Simulation summary

Within PBEsol, Si [Fd3̄m] (in compression along [111], other stresses relaxed) (remark: not checked against measurements) is found to have a theoretical compressive strength at the first true-stress peak of 22.1 GPa and a nominal compressive strain at the stress maximum of 18 %.